CCSD(T)//ωB97X-D3(BJ) run on the gas-phase ion-pair formation e⁻ + Mn(OH)2 → Mn(OH)⁺ + OH⁻ + e⁻ (remark: not checked against measurements) finished: thermochemical onset at 0 K = 10.18 eV
r2SCAN meta-GGA run on amorphous In-Ga-O with In:Ga = 1:5, O atom (bonded to 1 In and 2 Ga; 2.72 Å from the defect) at an O vacancy (charge 0; the missing O was bonded to 3 Ga; nearest metals Ga at 1.4 Å, Ga at 1.5 Å, Ga at 2.3 Å, Ga at 2.7 Å and Ga at 3.4 Å) (remark: not checked against measurements; a learned potential made the glass; includes a lasting rearrangement of the glass; with the core hole its sign may differ) finished: initial-state O 1s core-level shift (CLS) from the mean O binding energy in the defect-free film = 0.06 eV, initial-state O 1s core-level binding energy shift relative to the same atom in the defect-free structure = 0.13 eV
ωB97M-V/SMD//B3LYP-D4 with 12 explicit outer waters and a learned potential's vibrations run on aqueous conversion of [Ta(C2O4)(OH)4]⁻ (octahedral, singlet, ligand bound by 2 carboxyl O) to [TaO(C2O4)(OH)2(H2O)]⁻ (octahedral, singlet, ligand bound by 2 carboxyl O), balanced by liquid water; ligand, in any protonation state: oxalate (remark: not checked against measurements; unsure by about 10 kJ/mol) finished: ΔG⦵ at 25 °C = 5.0 kJ mol⁻¹
rev-vdW-DF2 with HSE06 band edges run on rhombohedral yttrium oxide fluoride (R-3m, #166), interstitial Mg atom (Mg_i), chemical potentials referenced to the elemental phases (remark: a lower state may be missing; not checked against measurements) finished: formation energy (E_F = E_g/2) = 0.60 eV, favored charge state for the Fermi level at the gap center = 2 e
transition-state theory on rev-vdW-DF2//r²SCAN+rVV10 run on clean Cu(111), reaction SiH2I2 → SiHI2* + H* at a full inhibitor layer of aniline (bound by aniline → C6H6N* + ½ H2; 5.4 per nm²), less one molecule per cell,, 1.48 nm² surface unit cell, gas-phase pressure of 10 Pa (remark: not checked against measurements; from a constrained structure, not a true saddle; the top may be a constrained point on the way into the layer; with estimated vibrations) finished: activation energy of the reaction from the adsorbed state, from the local Arrhenius slope at 400 °C = 0.72 eV, log10 of the first-order rate constant for reaction of the adsorbed species, in s⁻¹, at 400 °C = 6.8, log10 of the backward rate constant (s⁻¹) at 400 °C = 7.1, log10 of the probability of reaction per gas-surface collision at 400 °C = -8.5
optB88-vdW//rev-vdW-DF2 run on RhCl(PF3)(ads) on O-precovered Rh(111) with an O areal density of 6.0 × 10^14 cm⁻², surface cell area 1.01 nm² (remark: the same calculation in rev-vdW-DF2 missed its lab check on clean surfaces) finished: formation energy referenced to solid Rh and gas-phase HCl, HF, PH3 and H2 = -2.60 eV, E_ads − E_ads(clean surface), positive if weaker = 0.83 eV
ωB97M-V//r²SCAN+rVV10 run on H2 adsorbed on Si(100)-(2×1), with one Cl on each dimer atom, coverage 0.85 per nm², intact (remark: not checked against measurements) finished: adsorption energy (negative if bound) = -0.05 eV
r²SCAN+rVV10 run on bilayer of α-In2Se3-type Ga2Se3 (fourfold side down) in AbBcA CbBaC stacking, stacking written from the bottom layer up, anion sites capitalized (remark: not checked against measurements) finished: valence-band maximum (VBM) aligned to the vacuum above the slab (at a fraction 0.32 of the Γ→M line) = -6.367 eV, VBM weight on layer 1 from the bottom = 0.00 %, VBM weight on layer 2 from the bottom = 100 %, CBM energy at the M point referenced to the top-surface vacuum level = -6.146 eV, projected weight of the lowest-energy conduction band state on layer 1 from the bottom = 98 %, projected weight of the lowest-energy conduction band state on layer 2 from the bottom = 2 %
r2SCAN meta-GGA run on S-doped InP (F-43m, 3.1×10²⁰ cm⁻³, 1.56% of P sites substituted), periodic dopant array, charge state q = 0, cell fixed to the undoped r2SCAN+rVV10 lattice, no SOC (remark: not checked against measurements) finished: change in VBM energy due to doping, with the host atom cores as reference = -0.029 eV, fraction of spectral weight preserved at the valence band edge = 98 %, S character of the VBM = 0.4 %, ΔE_C on doping (host-core aligned) = -0.066 eV, remaining spectral weight at the bottom of the conduction band = 97 %, S contribution to the conduction band minimum = 1.2 %
LC-ωPBE-D3(BJ)/SMD//B3LYP-D4 run on aqueous-phase reaction of H2O with GeH(GeH3)2-GeH3 (Ge cluster model) that breaks the Ge-Ge bond, extra explicit H2O: 3, medium: pure water, mechanism: direct with no adduct (remark: this method missed its lab check; in ωB97M-V/SMD it lies below a neighboring minimum, so is no barrier from that side) finished: free energy of the hydrogen-transfer transition state TS2 with respect to the isolated reactants at 25 °C = 169.8 kJ mol⁻¹, Gibbs free energy change at 25 °C from the isolated reactants to the third transition state (transfer of hydrogen) = 161.0 kJ mol⁻¹
r2SCAN meta-GGA run on copper interstitial in amorphous ZnSnO3, charge state q = +2, lowest-energy site per supercell, averaged over supercells (remark: this method missed its lab check; a learned potential made the glass) finished: distance between Cu and the closest atom = 1.88 Å
rev-vdW-DF2 run on SiH3CH3 adsorbed on the Si-terminated HfSi(210) surface (b < c < a) (remark: this method missed its lab check on binding energies) finished: harmonic free energy of adsorption at 10 Pa and 200 °C = -0.04 eV, harmonic free energy of adsorption at 10 Pa and 300 °C = 0.22 eV, harmonic free energy of adsorption at 10 Pa and 400 °C = 0.46 eV